Computed values

Compound, Symmetry, Functional, Remark, Formation energy [eV per atom]
BeCdO4Sn, P-421m, HSE06 hybrid DFT, -, -1.60
Mn2Ni5Sb, I4/mmm, r2SCAN meta-GGA, -, -0.18
GaRu3, Pm-3m, DFT-LDA, -, 0.17
B3InN4, R3m, DFT-LDA, doubtful: it includes the strain energy of another functional's geometry, -0.63
Cd2Pb3Se5, R-3m, r2SCAN meta-GGA, -, -0.66
Al4NbRu5, P4/mmm, r2SCAN meta-GGA, -, -0.69
CoFe6Ni5, P2/m, PET-OMat-S (machine-learned potential), -, -0.04
Ba2OSn2Y2, I4/mmm, r2SCAN meta-GGA, -, -1.60